Computed values

Task: estimate the r2SCAN on HSE06 geometries result for a Nb dopant on a Zr site paired with the O vacancy in baddeleyite (ZrO₂) (charge -2, spin 1/2, on the O site with 4 Zr at a mean 2.21 Å, about C1 symmetry, nucleus: Zr with 6 O at 2.02 to 2.35 Å, 3.13 Å from the atom with the most spin) (remark: not checked against measurements; the sign means little, as η is near 1).
Answer: ⁹¹Zr nuclear quadrupole coupling constant (NQCC) 22.3 MHz

Q: What does PBEsol on HSE06 geometries give for a C dopant on an O site paired with a Si dopant on a Hf site in m-HfO₂ (S = 1/2 center of charge -1 and roughly C1 symmetry, on the O site coordinated by 4 Hf at 2.20 Å on average) (remark: this charge is never the stable one)?
A: The integrated spin density summed over all C sites is 0.66 electrons, the integrated spin density summed over all Hf sites is 0.11 electrons, the integrated spin density summed over all O sites is 0.23 electrons and the integrated spin density summed over all Si sites is 0.00 electrons.

Task: estimate the PBEsol (partly with r2SCAN force constants) + T-matrix result for a substitutional Ir atom in cubic diamond (C) (in the q = -1 charge state) (remark: not checked against measurements; from a small supercell, whose images affect the defect strongly; the force constants are rough).
Answer: lowest resonant phonon-scattering frequency, sharp or broad, from the scattering phase shifts 4.6 THz

Task: estimate the HSE06 on r2SCAN+rVV10 geometries result for wurtzite Al0.67Sc0.33N with Mg on 4.17% of the cation sites and Hf on 4.17% of the cation sites (stress-free, one quasi-random Al28Sc16Hf2Mg2N48 cell) (remark: this method missed its lab check).
Answer: theoretical electronic band gap (counting any defect levels) 4.2 eV

Task: estimate the rev-vdW-DF2 result for MoOCl4 adsorbed on Mo(321) precovered with 10.8 NH per nm² (1.11 nm² cell) (remark: this method missed its lab check on clean surfaces; the layer rearranges into a higher form than its reference, and a lower one may exist; a pose with a barely broken bond is lower; an adsorbed state may be short-lived).
Answer: adsorption energy E_ads (negative = bound) -3.89 eV

Q: What does r2SCAN+rVV10 give for the etch step (*O)Si(CH3)3 + HF(g) + H2O(g) → *OH + H2O(g) + SiF(CH3)3(g) (HF breaking the last Si-O back bond, with H2O as the proton's relay) on α-cristobalite SiO₂(101) slab terminated by 4.9 single Si–OH groups per nm² of surface (lateral cell size: 1.63 nm²) (remark: this method missed its lab check on barriers)?
A: The activation energy from the adsorbed state is 1.54 eV, the transition-state energy relative to the separated reactants is 0.04 eV and the reverse barrier height measured from the adsorbed product state is 1.41 eV.

Task: estimate the HSE06 on r2SCAN geometries result for a Zn atom (bonded to 4 O at 1.92 to 2.03 Å) in In-Ga-Zn oxide (amorphous, 1:3:6 metal atomic ratio) (undefected host, quenched structure no. 8) (remark: such values missed their lab check; a learned potential made the glass).
Answer: zinc-67 quadrupolar coupling C_Q 16.5 MHz

Q: What does ωB97M-V//ωB97X-D3(BJ) give for the gas-phase dissociation ZrCl3(hmds)⁺ → ZrCl2(hmds)⁺ (rearranged) + Cl (hmds: bis(trimethylsilyl)amido) (remark: not checked against measurements)?
A: The ΔE_diss(0 K) is 1.83 eV.

Task: estimate the DFT-r2SCAN result for interstitial Hf in zinc-blende GaP [F-43m] (in the lowest form on its migration path) (remark: not checked against measurements).
Answer: relaxation volume for q = +4, E_F at the VBM 35.8 Å3 and Ω_rel for q = +4 with E_F at the conduction-band minimum 23.5 Å3

Q: What does rev-vdW-DF2//r2SCAN+rVV10 give for EtSH adsorbed on bare amorphous Al2O3 (coverage 0.90 per nm², intact) (remark: not checked against measurements; one small patch, and a learned potential made the glass; at best metastable, as a reacted form is lower in r2SCAN+rVV10)?
A: The adsorption energy (negative if bound) is -1.11 eV.

Task: estimate the DFT-r2SCAN result for vacancy-assisted Mo migration in Ni₃Si [Pm3̄m] (Ni-site species + V_Ni pair, chemical-potential range cut off by elemental precipitation or spontaneous vacancies, stability against other compounds not imposed) (remark: this method missed its lab check; an upper bound; diffusion in real samples may be far faster).
Answer: E_a for diffusion, equilibrium c_v, Ni-rich 2.38 eV and E_a for diffusion, equilibrium c_v, Si-rich 1.80 eV

Task: estimate the DFT-r2SCAN result for Mg on Si's site at the C core of the basal 90° Shockley partial in SiC [P63mc] (4H polytype, Burgers vector 1/3⟨1-100⟩, line along ⟨11-20⟩, glide plane (0001), core structure: glide set, with the double-period reconstruction, one defect per 12.3 Å of line) (remark: not checked against measurements).
Answer: 0/-1 charge-state transition energy at the dislocation core, referenced to the bulk valence band edge 0.91 eV, -1/-2 charge-state transition energy at the dislocation core, referenced to the bulk valence band edge 1.24 eV, charge transition level ε(+1/0) in the bulk, relative to the VBM 0.06 eV, charge transition level ε(0/-1) in the bulk, relative to the VBM 0.43 eV and charge transition level ε(-1/-2) in the bulk, relative to the VBM 0.89 eV

Task: estimate the DFT-r2SCAN result for interstitial F diffusion in wurtzite BeO [P6₃mc] (path: the lowest for long-range travel, charge +1) (remark: a rival form or path lies close; not checked against measurements).
Answer: migration volume ΔV_m = ∂E_m/∂P -0.4 Å3, biaxial strain sensitivity of the activation energy for migration, (001) plane, tension positive 81 meV/%, minimum strain derivative of the migration barrier over orientations, uniaxial stress along [100] (tensile strain positive) -8 meV/% and maximum strain derivative of the migration barrier over orientations, uniaxial stress along [100] (tensile strain positive) 108 meV/%

Task: estimate the DFT-r2SCAN result for heavily doped InSb (F-43m) with 3.12% substitution of Sb by Ge ([Ge] = 4.5×10²⁰ cm⁻³) (ordered doping with neutral centers, lattice parameters constrained to undoped r2SCAN+rVV10 values, excluding spin-orbit coupling) (remark: not checked against measurements).
Answer: free-hole density normalized to the dopant density (p/N_dop) 1

Task: estimate the RPBE//rev-vdW-DF2 result for the reaction RhCl(CO)2* + Si* → Rh(CO)2* + SiCl* on Si-terminated MnP-type RhSi(011) (axes b < a < c) precovered with 12.6 Si per nm² (periodic surface cell of 1.58 square nanometres) (remark: the search may have missed a lower arrangement of the layer).
Answer: transition-state destabilisation relative to the clean surface, both energies referenced to the gas (positive = less stable) 0.58 eV

Task: estimate the r2SCAN on HSE06 geometries result for B on Ga's site next to Mg on Ga's site in wurtzite GaN [P63mc] (charge 0, spin 1/2, about C1 symmetry, nucleus: Ga with 4 N at 1.92 to 1.94 Å, 1.93 Å from the atom with the most spin) (remark: the isotropic part lacks core polarization; in a test radical the isotropic part was over 25% off the all-electron value).
Answer: isotropic hf interaction constant a of ⁶⁹Ga -108 MHz and axial hyperfine coupling constant b of ⁶⁹Ga (with A∥ = a + 2b) -0.82 MHz

Q: What does r2SCAN on HSE06 geometries give for a Ga dopant on an In site paired with a N dopant on an O site in bixbyite In₂O₃ [Ia3̄] (charge +3, spin 1, on the In site with 6 O at a mean 2.19 Å, about C1 symmetry, nucleus: In with 6 O at 2.09 to 2.48 Å, 3.36 Å from the atom with the most spin) (remark: the ground state is unsure; the isotropic part lacks core polarization)?
A: The ¹¹⁵In isotropic hyperfine constant is 5.58 MHz and the anisotropic ¹¹⁵In hyperfine interaction constant b (A∥ = a + 2b) is 2.83 MHz.

Q: What does CCSD(T)//PBE0-D3(BJ) give for the gas-phase reaction SiF3(O2CH) → SiF3 + O2CH (remark: not checked against measurements; a large T1 diagnostic; the program warned about an electronic state)?
A: The BDE at 298 K is 535.4 kJ/mol.

Task: estimate the DFT-r2SCAN result for a Ga atom (neighbours O at 1.83, 1.87 and 1.89 Å; nearest metal Zn at 2.75 Å; 1.82 Å from the defect) with the most spin in its sphere at an O vacancy (charge +1; the missing O was bonded to 2 Ga and 1 Zn; nearest metals Ga at 1.8 Å, Zn at 1.9 Å, Ga at 2.2 Å, Ga at 2.7 Å and Zn at 3.3 Å) in amorphous Ga-Zn mixed oxide with a molar Ga-to-Zn ratio of 2:1 (remark: a learned potential made the glass; this form is never the stable one in HSE06).
Answer: s-projected atomic spin population (PAW sphere) 0.113 electrons, p-electron spin moment of the atom within its PAW sphere 0.116 electrons and on-site d spin population (PAW sphere) 0.010 electrons

Q: What does RPBE//r2SCAN+rVV10 give for the ligand transfer F* + HI → I* + HF, which hands I to a top Zn atom (originally bonded to 4 F and 1 O) on fluorinated wurtzite ZnO(10-10), with 11.9 F per nm² (1.34 nm² cell) (remark: r2SCAN+rVV10 missed its lab check on barriers; a more strongly bound state lies off this path; the surface is metastable, as it has a lower form)?
A: The maximum energy climb along the path through desorption, from any state to a later one is 0.51 eV.

Q: What does r2SCAN with half a core hole give for an O atom (neighbours Ga at 1.81 Å (which has 4 O), Zn at 1.96 Å (4 O), Zn at 2.08 Å (5 O)) in amorphous Ga-Zn mixed oxide with a molar Ga-to-Zn ratio of 1:5 (no defects, quench no. 6, restructured to lower energy, spectral broadening 1 eV, energy calibration based on the experimental peak position of ZnO) (remark: such values missed their lab check; a learned potential made the glass)?
A: The O K-edge absorption onset at a cross section of 0.25 Mb is 531.94 eV, the O K-edge XAS centroid (528–548 eV) is 538.64 eV, the energy position of peak 1 of 2 in the O K-edge X-ray absorption near-edge structure is 536.3 eV and the absorption peak position E_peak at the O K edge (peak 2 of 2) is 540.6 eV.

Q: What does ωB97X-D3(BJ) give for the gas-phase ligand exchange Rh(hfac)(CO)2 + SiH(CH3)3 → RhH(CO)2 + Si(CH3)3(OC(CF3)(CHC(CF3)(O))) (hfac: hexafluoroacetylacetonate)?
A: The entropy of the singlet transition state relative to the separated reactants at 298 K and 1 bar is -173.8 J/(mol K) and the zero-point energy of the singlet transition state relative to the separated reactants is 1.5 kJ/mol.

Q: What does r2SCAN+rVV10 give for the reaction Ga(CH3)3(g) → Ga(CH3)2* + CH3* (dissociative adsorption; Ga(CH3)2 goes to the N atom and CH3 to the Ga atom) at two bonded surface atoms (bare Ga and bare N) on clean GaN(101̄0) surface with one substitutional silicon atom at the nearest like top-layer site not directly bonded to the reacting site (1.32 nm² simulation cell)?
A: The difference in zero-point energy between the product and the separated reactants (product minus reactants) is 0.07 eV.

Q: What does ωB97M-V/SMD//B3LYP-D4 give for aqueous-phase scission of the molybdenum–oxygen bond in MoO₂(OH)-OMoO₂OH (a molecular model for MoO₃) by HF (4 added explicit waters, c(etchant) = 1 mol/L, via initial addition of the new group to the metal) (remark: this method missed its lab check; includes the metal's uptake of water; the metal may hold too few waters; forms with a further bridge, which can be much lower, were left out)?
A: The ΔG_RC relative to isolated reactants (T = 25 °C) is 10.3 kJ/mol, the Gibbs energy of activation for TS1 measured from the separated reactants (Mo-F formation and H transfer, 25 °C) is 16.9 kJ/mol, the Gibbs free energy of the intermediate (bond intact, new non-water ligand on the metal) relative to the separated reactants at 25 °C is -29.7 kJ/mol, the G(TS2) − G(separated reactants) for Mo–O bond breaking with H transfer at 25 °C is 25.4 kJ/mol and the Gibbs free energy of the product complex relative to the separated reactants at 25 °C is -3.7 kJ/mol.

Task: estimate the optB88-vdW//rev-vdW-DF2 result for the reaction CH3CH2C* → CH3CHC* + H* on Si/Ti-terminated C54-TiSi2(131) (axes a < b < c) (remark: not checked against measurements).
Answer: reaction energy at infinite separation of the adsorbed species 0.22 eV

Q: What does DFT-PBEsol give for the band of the C-C stretch of CH3 bonded to C (mixed with the rock of CH3 bonded to C; the higher in wavenumber of 2 such; one mode per cell) at the reacting site after the step Ge-H* + Hf(NEtMe)4 → Ge-Hf(NEtMe)3* + HNEtMe on Ge(100)-(2×1) with the dangling bond of each dimer atom saturated by H (slab model with a cell area of 1.3 nm²) (remark: not checked against measurements; the product may have lower forms; rough, from few k-points)?
A: The total in-plane IR intensity per cell (both components added) is 1.7 km/mol.

Q: What does RPBE//rev-vdW-DF2 give for Si₃H₈* → SiH₃SiH₂SiH₂* + H* on CoSi₂(111), Si-terminated, 6.3 CH₂CHCH₂ nm⁻² precoverage (periodic surface cell of 1.12 square nanometres) (remark: the surface itself rearranges; the barrier may be too high, as the path starts above the reactants' lowest state; the layer rearranges into a higher form than its reference, and a lower one may exist; the search may have missed a lower arrangement of the layer; a lower path may have been missed; only an estimate, as no saddle converged; the reactant is unbound in this method, so this means little; the top lies below the separated reactants or products)?
A: The forward activation barrier from the adsorbed reactant is 1.83 eV.

Q: What does DFT-r2SCAN give for an In atom (bonded to 4 O; to 5 O without the defect; 2.38 Å from the defect) at an O vacancy (charge +2; the missing O was bonded to 3 In and 1 Ga; nearest metals In at 2.4 Å, In at 2.4 Å, Ga at 2.5 Å, In at 2.6 Å and Ga at 3.1 Å) in amorphous In-Ga mixed oxide with a molar In-to-Ga ratio of 1:1 (remark: such values missed their lab check, which had only other elements; a learned potential made the glass; includes a lasting rearrangement of the glass)?
A: The C_Q (e²qQ/h) of ¹¹⁵In is 267 MHz and the quadrupolar asymmetry parameter η_Q is 0.64.

Task: estimate the rev-vdW-DF2 on r2SCAN+rVV10 geometries result for the reaction Mg-O + H2 → Mg-H + H-O of one molecule with one Mg-O bond in amorphous MgSiO₃ network (one typical site: 2.21 Å bond, attacked Mg with 5 O neighbors, leaving O with 2 Si and 1 Mg neighbors, angles to the bond 90° and 120°) (remark: barely checked against measurements; a learned potential made the glass; other bonds change too; probably about 0.2 eV too low, to judge by coupled cluster on molecules; the search is unsure in glasses with a metal; the highest of 2 saddles).
Answer: transition-state energy relative to the gas-phase molecule and pristine glass 2.46 eV and activation energy E_a from the lowest-energy pre-reaction state at the bond 2.60 eV

Q: What does RPBE give for a single Hf adatom at an A step (with a square microfacet) of Ir(111) (remark: the same calculation in r2SCAN+rVV10 missed its lab check on barriers)?
A: The migration barrier on the upper terrace, by hopping is 0.421 eV, the energy barrier for hops parallel to the step, at its lower edge is 0.647 eV, the E_hop for descent over the step (from the upper edge) is 0.870 eV, the step-edge (Ehrlich–Schwoebel) barrier for interlayer hopping, descent saddle minus terrace saddle is 0.594 eV, the E_a for step descent by exchange (initial state at the upper step edge) is 0.690 eV and the saddle-point energy for step descent by exchange relative to the terrace-diffusion saddle point is 0.414 eV.

Task: estimate the RPBE on r2SCAN geometries result for an Os dopant on a Zr site in ZrB₂ [P6/mmm] (remark: not checked against measurements; may not be converged with the cell's size).
Answer: solution energy of Os relative to bulk Os and bulk Zr 4.96 eV

Q: What does PBEsol on r2SCAN+rVV10 geometries give for a missing Al atom at the 180° domain boundary on (213̄0) in wurtzite-phase AlN (IDB* structure, kink-kink separation 2.5 cells, kink-mediated wall motion using the existing kinks, defect charge state q = -3, areal density 1/(123 Å²) on the wall) (remark: not checked against measurements; uncorrected for its images' field, which can attract the wall)?
A: The highest overall energy barrier for domain-wall motion past the defect in the easier direction is 2.147 eV and the overall DW propagation barrier across the defect site (harder direction) is 2.191 eV.